Simulation summary

With hybrid DFT (HSE06), we obtain for Zn_Al in tetragonal ordered In₀.₅Al₀.₅P in P-4m2 (remark: not checked against measurements) a maximum stable charge state, q_max of 0.00 e and a lowest stable charge state of -1 e.
With hybrid DFT (HSE06), we obtain for Fe_Ti in rhombohedral BaTiO₃ in R3m (remark: a charge may not be stable; the carriers may be the host's own; a further charge may be stable; this method missed its lab check) a maximum stable charge state, q_max of 4 e.
With r²SCAN with HSE06 band edges, we obtain for interstitial W in rhombohedral LaAlO3 in R-3c (remark: a lower state may be missing; the guest may have taken a host atom's site; a further charge may be stable) a maximum stable charge state, q_max of 6 e.
Calculations on Ru on Ge's site in Ge4Se3S in P-1 (an ordered alloy, on the 2i site with 1 S + 2 Se neighbours at a mean 2.53 Å) with r²SCAN+rVV10 with HSE06 band edges yield a maximum stable charge state, q_max of 0.00 e and a lowest stable charge state of -2 e.
Calculations on Sr on Zr's site in PbZrO3 in Pbam with r²SCAN with HSE06 band edges (remark: a further charge may be stable) yield a maximum stable charge state, q_max of 0.00 e and a lowest stable charge state of -2 e.
Calculations on Agᵢ in monoclinic ordered Ga₀.₁₂₅Al₀.₈₇₅N in Cm (alloy with ordered site occupancies) with hybrid DFT (HSE06) (remark: a lower state may be missing; this method missed its lab check) yield a maximum stable charge state, q_max of 2 e and a lowest stable charge state of -1 e.
Calculations on Bi_Se in triclinic ordered GeSe₀.₂₅S₀.₇₅ in P-1 (alloy with ordered site occupancies) with r²SCAN+rVV10 with HSE06 band edges (remark: a further charge may be stable; this method missed its lab check) yield a maximum stable charge state, q_max of 0.00 e and a lowest stable charge state of -1 e.
With DD-RSH-CAM, we obtain for Fᵢ in orthorhombic Ta₃N₅ in Cmcm (remark: a lower state may be missing; the guest may have taken a host atom's site; this method missed its lab check) a maximum stable charge state, q_max of 5 e.
Calculations on Si_Ga in cubic ordered Ga₀.₇₅Al₀.₂₅P in P-43m (alloy with ordered site occupancies) with r²SCAN with HSE06 band edges (remark: this method missed its lab check) yield a maximum stable charge state, q_max of 1 e and a lowest stable charge state of 0.00 e.
With hybrid DFT (HSE06), we obtain for Ir on Mg's site in MgZn3Se4 in P-43m (an ordered alloy) (remark: a charge may not be stable) a maximum stable charge state, q_max of 2 e.
Calculations on W on Cd's site in Mg3CdTe4 in P-43m (an ordered alloy) with DD-RSH-CAM yield a maximum stable charge state, q_max of 2 e and a lowest stable charge state of -1 e.
Calculations on Taᵢ in monoclinic ordered Sc₀.₁₂₅Al₀.₈₇₅N in Cm (alloy with ordered site occupancies) with r²SCAN with HSE06 band edges (remark: a lower state may be missing; a further charge may be stable) yield a maximum stable charge state, q_max of 5 e.
Calculations on Nᵢ in tetragonal ordered AlSb₀.₅As₀.₅ in P-4m2 (alloy with ordered site occupancies) with r²SCAN+rVV10 with HSE06 band edges (remark: a lower state may be missing) yield a maximum stable charge state, q_max of 1 e.
Calculations on Auᵢ in cubic ordered AlSb₀.₇₅As₀.₂₅ in P-43m (alloy with ordered site occupancies) with hybrid DFT (HSE06) (remark: a lower state may be missing; this method missed its lab check) yield a maximum stable charge state, q_max of 1 e and a lowest stable charge state of -1 e.
Calculations on Pdᵢ in antimonselite (Sb₂Se₃) with r²SCAN+rVV10 with HSE06 band edges (remark: a lower state may be missing; a charge may not be stable; a further charge may be stable) yield a maximum stable charge state, q_max of 4 e.
Calculations on Li_Bi in monoclinic BiSbTe₃ in P2/m (alloy with ordered site occupancies) with r²SCAN+rVV10 with HSE06 band edges (remark: a further charge may be stable; this method missed its lab check) yield a maximum stable charge state, q_max of 0.00 e and a lowest stable charge state of -2 e.